## zirconium nitride (No. 194), wavelength: 800, thickness: 10
PBEsol, for the best-conducting or the mean polarisation results
photon energy at which transitions between bands give an ε2 of 1 for the best-conducting or the mean polarisation: 1.82 eV